## reaction CH3C(C)CHC(CH3)CH2O* + O* → CH3C(C)CHC(CH3)CHO* + OH* on the Ru(0001) surface
RPBE//rev-vdW-DF2 results
reaction barrier referenced to the separately adsorbed reactants: 1.83 eV

## surface reaction HI_ads + F_ads → HF_ads + I_ads on Mo(110)
RPBE//rev-vdW-DF2 results
reaction barrier referenced to the separately adsorbed reactants: 0.06 eV